Computed values

When orthorhombic PtPd3Ge2Si2 (Amm2, No. 38) (same cell size and shape as PtNi3Ge2Si2) is calculated with DFT (PBEsol), the density of states within about 0.2 eV of the Fermi level is 0.204 states/eV per atom.
We ran DFT (PBEsol) on trigonal Ga3P2As (P3m1, No. 156) ((0001) in-plane biaxial strain of -1.5%) and found that its lattice constant a is 3.838 Å, its lattice constant c is 9.611 Å, its density is 4.688 g/cm³, its mean distance to the nearest neighbour is 2.356 Å, its shortest distance from As to its first shell of neighbours is 2.390 Å and its longest distance from As to its first shell of neighbours is 2.441 Å.
When HfZr2S2Se4 (P3m1) (at 6 GPa) is calculated with r²SCAN+D3(BJ), the change in volume is -11.35 %.
We ran TASK on trigonal BaHfSb2O8 (P-3m1, No. 164) and found that its calculated smallest direct gap is 4.064 eV.
We ran DFT (LDA) on trigonal CsCaLaI6 (P312, No. 149) (remark: doubtful: it relaxed to a cell whose proportions differ from the given one's by over 8%) and found that its calculated band gap is 3.31 eV.
When tetragonal RuCu2Al3 (P4/mmm, No. 123) is calculated with PET-OMat-S (machine-learned potential), the shear modulus (Hill average) is 72.46 GPa, the Young's modulus (Hill average) is 185.2 GPa, the elastic constant C11 is 212.1 GPa, the elastic constant C12 is 110.3 GPa, the elastic constant C13 is 102.6 GPa and the elastic constant C33 is 196.6 GPa.
When cubic NiCu2Al (F-43m, No. 216) is calculated with HSE12s, the elastic constant C44 is 102.3 GPa and the Poisson's ratio (Hill average) is 0.371.
When orthorhombic Hf2ZrTiN4 (Pmmm, No. 47) is calculated with TPSS, the calculated band gap is 0.00 eV.
When orthorhombic RuPt5 (Cmmm, No. 65) is calculated with DFT (LDA) (remark: without LO-TO splitting), the highest zone-center phonon is 210 cm-1.
When InGa2PSb2 (Cm) is calculated with LAK, the calculated smallest direct gap is 0.377 eV.
When tetragonal TiNbVBi (I4/mmm, No. 139) ((100) in-plane biaxial strain of +0.5%) is calculated with DFT (r2SCAN), the lowest optical phonon at the zone centre (negative if imaginary) is 73.23 cm⁻¹.
We ran r²SCAN+rVV10 on Hf2CoN (Cmcm) (-2.4% uniaxial strain along [010]) and found that its volume is 13.5 Å³/atom.
When tetragonal LaCoIn5 (P4/mmm, No. 123) is calculated with vdW-DF-C09, the formation energy is -0.29 eV/atom.
When monoclinic InGa2AlSb4 (Cm, No. 8) is calculated with DFT (r2SCAN), the hole mass (harmonic mean over directions) is 0.091 m_e.
When orthorhombic Ba2Cd2Au4ZnCu (C222, No. 21) (same cell size and shape as Ba2Cd2Au4ZnAg) is calculated with DFT (PBEsol) (remark: without LO-TO splitting), the highest zone-center phonon is 138 cm-1.
We ran DFT (r2SCAN) on tetragonal Sc2RuIn (P4/mmm, No. 123) (1 GPa) (remark: doubtful; without LO-TO splitting) and found that its highest zone-center phonon is 298 cm-1.